At the LAK on r²SCAN geometries level, a Zn atom (bonded to 4 O; 2.42 Å from the defect) at interstitial H (charge -1; as a hydroxyl; nearest metals Zn at 2.4 Å, Zn at 2.4 Å, Ga at 2.7 Å, In at 3.0 Å and Zn at 3.4 Å) in low-density amorphous structure of InGaZnO4 at 5.24 grams per cubic centimetre (remark: such values missed their lab check; a learned potential made the glass; metals trap two of the electrons, and in HSE06 such forms are almost never as stable as charge +1; includes a lasting rearrangement of the glass) shows a ⁶⁷Zn NQCC (C_Q) of -18.9 MHz. At the a collision-limit estimate on ωB97M-V//PBE0-D3(BJ) level, the gas-phase reaction Ru(CO)4(NCMe) → Ru(CO)3(NCMe) + CO (NCMe: acetonitrile) (remark: not checked against measurements) shows an upper-bound log10 k(p→∞) at 200 °C, with k in s⁻¹ of 6.8, an upper-bound log10 k(p→∞) at 300 °C, with k in s⁻¹ of 8.8 and an upper-bound log10 k(p→∞) at 400 °C, with k in s⁻¹ of 10.3. At the PBEsol on HSE06 geometries level, Ta replacing Hf in monoclinic hafnium dioxide (charge -1, spin 1, about C1 symmetry, nucleus: Ta with 7 O at 2.10 to 2.26 Å, part of the defect and with the most spin) (remark: transition-metal guests' couplings missed their lab check; the orbital term is left out, and may be large; the isotropic part lacks core polarization) shows an A_dip(¹⁸¹Ta) (A∥ = A_iso + 2A_dip) of 18.2 MHz. At the HSE06 level, B replacing Dy in dysprosium(III) oxide (Dy2O3) [Ia-3, cubic] (Wyckoff 8a site, 6-fold coordinated by O, mean neighbour distance 2.28 Å) (remark: this charge state isn't settled) shows a d_min(B–O), q = +4 of 1.39 Å, an off-center displacement of B (charge state +4) of 1.13 Å, a d_min(B–O), q = +3 of 1.39 Å, an off-center displacement of B (charge state +3) of 1.18 Å, a d_min(B–O), q = +1 of 1.39 Å and an off-center displacement of B (charge state +1) of 1.20 Å. According to r²SCAN ΔSCF on r²SCAN+rVV10 geometries, a C atom (bonded to 3 H and Ga, and to Mo of the surface; one of 3 alike) of intact adsorbed GaMe3 on clean Mo(110) (surface coverage 0.89 nm⁻²) (remark: its lab check passed, but had no case like this; at best metastable, as a reacted form is lower) has a C 1s binding energy (referenced to the Fermi level, calibrated to one measured line) of 283.57 eV. According to transition-state theory on optB88-vdW//r²SCAN+rVV10, the reaction O-H* + Ru(tmm)(CO)3 → O-Ru(CO)3(tmm·H)* (Ru(tmm)(CO)3 = tricarbonyl(trimethylenemethane)ruthenium) at a full inhibitor layer of 1,3-dimethylimidazol-2-ylidene (bound by IMe + H* → C5H9N2*; 0.7 per nm²) on amorphous SiO2 with 4.1 OH per nm² (1.45 nm² cell, gas at 10 Pa) (remark: not checked against measurements; one patch of a glass that a learned potential made; the slab has a lower form; with estimated vibrations) has a k_B T² d ln k/dT for the reaction from the adsorbed state at 250 °C of 1.17 eV, a log10 of the forward rate constant from the adsorbed state (s⁻¹) at 250 °C of 0.7, a log10 of the rate constant of the reverse reaction in s⁻¹ at 250 °C of 3.4 and a log10 of the forward turnover frequency in s⁻¹ at 250 °C, neglecting the reverse reaction of -5.1. According to PBE0-D3(BJ), the gas-phase reaction AlMe2(vinyl) → AlMe2 + vinyl has an Al-L bond length in the reactant (L = leaving ligand, bound through C) of 1.949 Å, a total Mayer-Wiberg bond order to the leaving ligand of 0.82, a relaxed force constant of the bond that breaks of 239 N/m, a Bader charge of the leaving ligand in the reactant of -0.78 e and a D_e (frozen fragment geometries) of 405 kJ/mol. At the HSE06 level, the Ni interstitial in 4H-silicon carbide (4H polytype, charge +1, spin 1/2, about Cs symmetry, nucleus: Ni with 4 C at 1.90 to 2.07 Å and 6 Si at 2.22 to 2.37 Å, part of the defect and with the most spin) (remark: transition-metal guests' couplings missed their lab check; much of the isotropic part may be the PAW potential's error; the orbital term is left out, and may be large) shows an A_iso(⁶¹Ni) of 42.7 MHz. At the r²SCAN+rVV10 level, wurtzite Al0.75Sc0.25N with Y on 8.33% of the cation sites ((0001) film at +1% biaxial strain, one quasi-random Al32Sc12Y4N48 cell, single domain) shows an electronic (clamped-ion) part of the piezoelectric coefficient e33 of -0.43 C/m2, an ion-relaxation contribution to e33 of 3.07 C/m2 and a frozen-ion elastic constant C33 of 353 GPa. According to PBEsol, BaHg [Pm-3m, cubic] (relaxed using the r2SCAN functional) has an areal ballistic conductance for transport normal to the (001) plane of 0.475 ×10¹⁵ S/m², an areal ballistic conductance for transport normal to the (110) plane of 0.509 ×10¹⁵ S/m² and an areal ballistic conductance for transport normal to the (111) plane of 0.533 ×10¹⁵ S/m². At the r²SCAN+rVV10 on rescaled rev-vdW-DF2 geometries level, one Al-for-Si substitution 1.5 Å deep in IrSi(011) with Si termination (axis convention b < a < c) (remark: the same calculation in rev-vdW-DF2 missed its lab check on pure metals) shows an Al-for-Si substitution energy vs. solid aluminum and silicon of 0.37 eV and an E_seg (vs. equivalent site 4.5 Å deep, negative when this site is preferred) of 0.06 eV. At the HSE06 level, Li on Ga's site next to a vacancy of O in beta-Ga2O3 [C2/m] (in its lowest form at each charge) (remark: the supercell may bias an open shell's anisotropy; not checked against measurements) shows a sensitivity of the defect formation energy to biaxial tensile strain in the (001) plane, charge state +1, electron chemical potential at the VBM of -79 meV/% and a dE_f/dε (uniaxial stress ∥ [100], tensile ε > 0, q = +1, E_F = E_VBM) of -3 meV/%. According to HSE06, t-phase Hf0.5Zr0.5O2 (P42/nmc) with 18.8% Yb (cation-site basis) and 4.69% compensating O vacancies (O-site basis) (σ = 0, single SQS configuration, Hf13Zr13Yb6O61) (remark: not checked against measurements; the tetragonal cell is distorted, and is tetragonal only on average; nearer to cubic than to tetragonal) has a tr(ε_∞)/3 of 4.39. According to rev-vdW-DF2//r²SCAN+rVV10, TiCl4 on hydroxylated monoclinic ZrO2(001) with 7.5 bridging OH per nm² (coverage 0.93 × 10¹⁴ cm⁻², molecular state) (remark: not checked against measurements; at best metastable, as a reacted form is lower in r2SCAN+rVV10) has an E_slab+ads − E_slab − E_ads,free of -1.74 eV. According to scalar-relativistic PBE0, an isolated neutral Fe–Zr atom pair (zero of energy at infinitely separated atoms, lowest electronic state obtained) (remark: not checked against measurements) has an energy relative to the separated atoms at R = 1.2 Å of 29.81 eV, an energy relative to the separated atoms at R = 1.3 Å of 15.48 eV, an energy relative to the separated atoms at R = 1.4 Å of 7.075 eV, an energy relative to the separated atoms at R = 1.5 Å of 2.390 eV, an energy relative to the separated atoms at R = 1.6 Å of -0.009 eV and an energy relative to the separated atoms at R = 1.8 Å of -1.452 eV. At the r2SCAN level, an O atom (bonded to 3 In; 2.79 Å from the defect) at interstitial H (charge -1; as H on metal; nearest metals In at 1.8 Å, In at 2.0 Å, In at 2.9 Å, In at 2.9 Å and In at 3.0 Å) in In-Zn-O in the amorphous phase (In:Zn at. ratio 1:1) (remark: such values missed their lab check; a learned potential made the glass; usually not the lowest form at this charge) shows a NQCC C_Q for ¹⁷O of 3.69 MHz and a quadrupolar asymmetry parameter η_Q of 0.70. According to RPBE//rev-vdW-DF2, the reaction H2* + Br* → HBr* + H* on Si-terminated hexagonal MoSi2(10-11) (remark: not checked against measurements; the surface itself rearranges) has a reaction energy for separately adsorbed reactants and products of 0.66 eV. According to ωB97X-D3(BJ), gaseous Si(CH3)3(OC6H5) has a magnitude of the dipole moment of 1.30 D. According to HSE06, O vacancy with added H near the amorphous SiO2/amorphous InGaZnO4 interface (model 2) (within non-crystalline InGaZnO4, 6.6 Å from interface no. 1) (remark: one site in one model; one charge is only metastable; the passivant doesn't stay bonded at the defect; includes a wider rearrangement of the stack; its depth differs with its charge; this method missed its lab check) has an E_t − E_v (+3/+2), a-InGaZnO4 of 3.95 eV. According to PBEsol, an individual Al adatom on monolayer graphene (remark: the same calculation in r2SCAN+rVV10 missed its lab check on metal adatoms) has an adsorption energy relative to the free atom (negative = bound) of -1.264 eV. According to r²SCAN+rVV10//rev-vdW-DF2, BH2OCH(CH2N(CH3)2)(CH3) adsorbed on the Cu(111) surface (remark: the same calculation in rev-vdW-DF2 missed its lab check on binding energies) has a Gibbs free energy change on adsorption (harmonic) at 200 °C and 10 Pa of 0.20 eV, a Gibbs free energy change on adsorption (harmonic) at 300 °C and 10 Pa of 0.47 eV and a Gibbs free energy change on adsorption (harmonic) at 400 °C and 10 Pa of 0.73 eV. According to transition-state theory on r²SCAN+rVV10, Mo(CO)6 adsorbed on silicon (100)-(2×1) surface in which every dimer carries one OH group and one hydrogen atom (OH always on the same side of the row) (lateral cell area 1.18 nm², under 10 Pa of gas) (remark: not checked against measurements) has a log10 of the fractional coverage of physisorbed or chemisorbed intact molecules in equilibrium with the gas at 250 °C, not counting reactions of -9.1. At the r²SCAN+rVV10 level, initially clean Rh(111) after adsorption of 8.0 H atoms per nm² (periodic surface cell, 0.75 nm² in area) (remark: from a provisional projection; its electronic state is in doubt; r2SCAN+rVV10's magnetism here may be an artefact) shows a back-bond strength as mean ICOHP before modification, Rh–Rh bonds that stay intact at surface Rh bonding to 1 added H of -1.27 eV and a post-modification mean ICOHP of surviving Rh-Rh back bonds at surface Rh bonded to 1 added H of -1.21 eV. At the LAK ΔSCF on r²SCAN geometries level, a Ga atom (neighbours O at 1.85, 1.88 and 1.92 Å; H at 1.56 Å; nearest metal Zn at 2.88 Å; 1.56 Å from the defect) at interstitial H (charge -1; as H on metal; nearest metals Ga at 1.6 Å, Zn at 2.1 Å, In at 2.7 Å, Zn at 3.2 Å and Ga at 3.3 Å) in a-InGaZnO (In:Ga:Zn = 1:3:6) (remark: not checked against measurements; a learned potential made the glass; usually not the lowest form at this charge; includes a lasting rearrangement of the glass; without the cell's charged background, about 0.2 eV higher per unit of positive charge) shows a ΔE_B(Ga 2p) with respect to the pristine-film Ga average of 0.10 eV.